Computed values

Q: What does r²SCAN + T-matrix and Boltzmann transport give for substitutional Pd on the C site (Pd_{C}) in 4H-SiC (4H, C(h) site, neutral defects at 1×10²⁰ cm⁻³, directionally averaged) (remark: this method missed its lab check)?
A: The κ_lat at room temperature with the defects modeled as pure mass disorder is 165 W/m·K and the κL (300 K, defect IFC perturbation only) is 216 W/m·K.